{"formula": "(100) InGa₂P₃ surface", "sg": "C2, monoclinic", "case": "17.7 Å film", "xc": "HSE06", "theoretical electronic band gap [eV]": 1.85}
{"formula": "MgPbSnSe3", "sg": "P3m1", "case": "(11-20) surface, 6.2 Å film", "xc": "HSEsol", "theoretical electronic band gap [eV]": 0.91}
{"formula": "Ag₃Ga₂", "case": "(0001) film, about 11 Å thick, with Al for the outermost Ga", "xc": "HSE06", "theoretical electronic band gap [eV]": 0.00}
{"formula": "OsHBr₄Cl₂", "sg": "P1̄, triclinic", "xc": "HSE06+D3", "theoretical electronic band gap [eV]": 1.46}
{"formula": "(001) TiNiAl₂ surface", "sg": "Cmcm, orthorhombic", "case": "9.4 Å film", "xc": "r2SCAN+rVV10", "theoretical electronic band gap [eV]": 0.00}
{"formula": "RbNbAsO₅Cl", "sg": "P4/nmm, tetragonal", "xc": "HSE03", "theoretical electronic band gap [eV]": 4.65}
{"formula": "(100) Cs₃AgF₄ surface", "sg": "Immm, orthorhombic", "case": "8.1 Å film", "xc": "HISS", "theoretical electronic band gap [eV]": 4.18}
{"formula": "Hf2ZrSiC4", "sg": "P3m1", "xc": "HSE06", "theoretical electronic band gap [eV]": 1.77}